Simulation summary

1. Hf$_{2}$FeCu [Fm$\bar{3}$m]: r²SCAN+rVV10 net moment 0.09 μB/atom
2. PdCo8 [I4/mmm]: optB88-vdW net moment 1.50 μB/atom
3. CoO [R3m]: GGA-PBEsol net moment 0.00 μB/atom
4. MgCoGa [I4mm], on the lattice of MgRuGa: HISS net moment 0.57 μB/atom
5. VMnIrNi [Pmmm], -1% uniaxial strain along [100]: r²SCAN+rVV10 (remark: doubtful) net moment 0.59 μB/atom
6. CrMn$_{2}$Ni [Fm$\bar{3}$m], +2.4% biaxial strain in the (001) plane: DFT-LDA (remark: doubtful) net moment 0.91 μB/atom
7. CaVO2 [R-3m]: PBEsol+SOC (remark: not the ground state) net moment 0.69 μB/atom
8. W$_{2}$MoCr [Fm$\bar{3}$m], on the lattice of V2MoCr: r²SCAN net moment 0.03 μB/atom
9. CaDyIr$_{2}$Al [C2]: HSE12s net moment 1.04 μB/atom
10. CeAgO [P4/nmm]: PBEsol+U net moment 0.31 μB/atom
11. HfCrSi2C4 [P3m1]: GGA-PBEsol net moment 0.23 μB/atom
12. Mn3B4 [Immm]: r²SCAN-L net moment 0.88 μB/atom